formula  symmetry  system  theory  remark  result
AlLuNb₂O₈  P1  Hf_Nb defect (6-fold site), 1 out of 6  r2SCAN meta-GGA  -  net spin moment of the cell 1 μB; largest spin moment on one atom 0.657 μB
Ti6Ga2O  Fm-3m  (111) surface, 18.5 Å film  optB86b-vdW  doubtful: it includes the strain energy of another functional's geometry  surface energy 2.48 J/m2
Si₄Ti₃Zr₂  P2₁/c  Ga_Si defect (next to 1 Si, 5 Ti and 3 Zr), 1 out of 16  r2SCAN meta-GGA  -  density of states within about 0.4 eV of the Fermi level 0.614 states/eV per atom
AlGaMg₄Pd₂(112̄0) slab  P6̄m2  8.8 Å thick  r2SCAN meta-GGA  -  surface energy 1.19 J/m2
SrCa3Cu4  P3m1  (11-20) surface, 4.2 Å film  r2SCAN meta-GGA  doubtful  density of states within about 0.2 eV of the Fermi level 0.471 states/eV per atom
CrNb₂Pt₉  P4/mmm  Cr_Pt[0] defect (site 2 of 4), 24-atom cell, chemical potentials of the pure elements  PET-OMat-S (machine-learned potential)  -  defect formation energy 0.68 eV
AsGa₆N₃P₂  Pm  V_N[0] defect (site 2 of 3), 24-atom cell, chemical potentials of the pure elements  HSE06 hybrid DFT  doubtful: it includes the strain energy of another functional's geometry  defect formation energy 2.42 eV
A15 AlV₃  -  Mo_Al defect, 1 out of 8  BEEF-vdW  doubtful: it includes the strain energy of another functional's geometry  substitution energy 0.18 eV
Cs2SnHg2Te4  C2/m  -  HSE06 hybrid DFT  -  volume 38.9 Å³/atom
AuIn₂Ni₂  P4/mbm  -  HSE06 hybrid DFT  -  density of states within about 0.2 eV of the Fermi level 0.371 states/eV per atom
strontium hexafluorogermanate(001) slab  Fm3̄m  12.6 Å thick  HISS  doubtful: it includes the strain energy of another functional's geometry  surface energy 0.31 J/m2
Au₄GeSb₃  Pm3̄m  -  HSE06 hybrid DFT  -  density of states within about 0.4 eV of the Fermi level 0.383 states/eV per atom